Simulation summary

When near-interface oxygen vacancy in a-HfO₂/a-In₃GaZn₂O₈ (0.5 Å into the amorphous In3GaZn2O8 from interface 1, at a site bonded to 1 Ga + 1 Hf + 1 Zn) is calculated with DFT-HSE06 (remark: one site in one model; the glass itself may hold the carrier; a lower structure may be missing; this method missed its lab check), the transition level above valence band of amorphous In3GaZn2O8 (+2/0) is 1.77 eV, the transition level below conduction band of amorphous In3GaZn2O8 (+2/0) is 0.49 eV, the transition level above valence band of amorphous HfO2 (+2/0) is 2.17 eV and the transition level below conduction band of amorphous HfO2 (+2/0) is 3.38 eV.